DFT results

According to r2SCAN+rVV10 with HSE06 band edges, Immm CsS(011) on F-43m ZnSe(110) has a hole barrier from CsS into ZnSe of 0.761 eV and an electron barrier from ZnSe into CsS of 1.12 eV.
At the r2SCAN+rVV10 with HSE06 band edges level, BiO2(100)/Cu3VS4(100) shows a hole barrier from BiO2 into Cu3VS4 of -1.29 eV and an electron barrier from Cu3VS4 into BiO2 of -0.985 eV.
At the r2SCAN+rVV10 with HSE06 band edges level, Bi2MoO6(120)/MgPdF6(01-12) shows a hole barrier from Bi2MoO6 into MgPdF6 of 3.00 eV and an electron barrier from MgPdF6 into Bi2MoO6 of 1.81 eV.
According to r2SCAN+rVV10 with HSE06 band edges, SrTe(100)/AlGaN2(100) [wurtzite (11-20)] has a hole barrier from SrTe into AlGaN2 of 1.80 eV and an electron barrier from AlGaN2 into SrTe of -0.387 eV.
At the r2SCAN+rVV10 with HSE06 band edges level, LiC(101)/AlInP2(100) [zincblende (110)] shows a hole barrier from LiC into AlInP2 of -2.56 eV and an electron barrier from AlInP2 into LiC of -0.0998 eV.
According to r2SCAN+rVV10 with HSE06 band edges, Pca21 ZrO2(100) on P-3m1 Ge2Sb2Te5(0001) has a hole barrier from ZrO2 into Ge2Sb2Te5 of -3.12 eV and an electron barrier from Ge2Sb2Te5 into ZrO2 of 2.04 eV.
At the r2SCAN+rVV10 with HSE06 band edges level, CaMg2As2(0001)/AgGaTe2(101) shows a hole barrier from CaMg2As2 into AgGaTe2 of 0.191 eV and an electron barrier from AgGaTe2 into CaMg2As2 of 0.974 eV.
At the r2SCAN+rVV10 with HSE06 band edges level, Ga2Se3(010)/Ge(110) shows a hole barrier from Ga2Se3 into Ge of -1.54 eV and an electron barrier from Ge into Ga2Se3 of -0.156 eV.